crystal, space group, case, method, remark, result
beryllium lead zinc sulfide BePbZn6S8, Cm, "neutral beryllium on the zinc site (site 3 of 6), 32-atom supercell", PBE0, -, calculated widest gap near the Fermi level 2.215 eV; calculated gap between filled and empty levels 2.215 eV
intermetallic AgPtAu2Al4, P2_1, -, HSE06, doubtful: the cell and its end members may not have kept one structure, energy of mixing from AgAuAl2 and PtAuAl2 in the P-1 structure -3.903 meV/atom